crystal & symmetry & case & functional & remark & γ_surf [J m⁻²] \\
\hline
Mn2RhPb & I-4m2 & (112) surface & DFT (r2SCAN) & - & 0.8 \\
2H-tungsten(IV) telluride & - & (0001) surface & r²SCAN+rVV10 & - & 0.2 \\
rock-salt scandium monosulphide & Fm-3m & (100) surface & DFT (r2SCAN) & - & 0.6 \\
SrBi6V4O20 & P-1 & (-211) surface & DFT (r2SCAN) & perhaps lowered by a distortion & 0.5 \\